RPBE run on single Mn adatom on the adsorbate-free W-terminated WC(0001) face (remark: the same calculation in r2SCAN+rVV10 missed its lab check on barriers; functionals disagree on its spin) finished: hopping diffusion barrier in the easiest direction = 0.109 eV
r2SCAN+rVV10 run on titanium adatom on tungsten (211) (remark: this method missed its lab check on barriers; the program warned about an electronic state; the slab's magnetism may be an artefact) finished: hopping diffusion barrier in the easiest direction = 0.559 eV, hopping diffusion barrier in the second easiest direction = 2.277 eV, barrier for exchange with a surface atom = 2.251 eV
PBEsol run on one Cu adatom on the Ag(111) surface biaxially compressed by 1.5% (remark: not checked against measurements) finished: hopping diffusion barrier in the easiest direction = 0.082 eV
r2SCAN+rVV10 run on osmium adatom on copper (111) (remark: this method missed its lab check on barriers) finished: hopping diffusion barrier in the easiest direction = 0.026 eV
PBEsol run on W monomer on Mo(110) with a quarter of the first-layer atoms replaced by Zr (remark: not checked against measurements; the added element's arrangement is assumed) finished: hopping diffusion barrier in the easiest direction = 2.115 eV
PBEsol run on a single Ga adatom on monolayer 1T-ZrS2 (remark: the same calculation in r2SCAN+rVV10 missed its lab check on barriers) finished: hopping diffusion barrier in the easiest direction = 0.193 eV
r2SCAN+rVV10 run on a single Ag adatom on Si(111), with one Cl on each top Si atom (remark: this method missed its lab check on barriers; may depend on the cell and k-mesh) finished: hopping diffusion barrier in the easiest direction = 0.136 eV
RPBE run on a single Pb adatom on Ir(111) (remark: the same calculation in r2SCAN+rVV10 missed its lab check on barriers) finished: hopping diffusion barrier in the easiest direction = 0.072 eV
PBEsol run on one Co adatom on the Au(111) surface biaxially compressed by 3% (remark: not checked against measurements) finished: hopping diffusion barrier in the easiest direction = 0.079 eV
r2SCAN+rVV10 run on single Fe adatom on a MoTe2 monolayer (remark: this method missed its lab check on barriers; assumes that the spin changes freely along the path) finished: hopping diffusion barrier in the easiest direction = 0.600 eV
RPBE run on oxygen adatom on rhodium (110) (remark: the same calculation in r2SCAN+rVV10 missed its lab check on barriers) finished: hopping diffusion barrier in the easiest direction = 0.734 eV, hopping diffusion barrier in the second easiest direction = 0.764 eV
r2SCAN+rVV10 run on single H adatom on clean TaC(100) (remark: this method missed its lab check on barriers) finished: hopping diffusion barrier in the easiest direction = 0.783 eV
RPBE run on sodium adatom on platinum (100) (remark: the same calculation in r2SCAN+rVV10 missed its lab check on barriers) finished: hopping diffusion barrier in the easiest direction = 0.166 eV
RPBE run on a single H adatom on Ru(10-10) (remark: the same calculation in r2SCAN+rVV10 missed its lab check on barriers; the program warned about an electronic state; the slab's magnetism may be an artefact) finished: hopping diffusion barrier in the easiest direction = 0.123 eV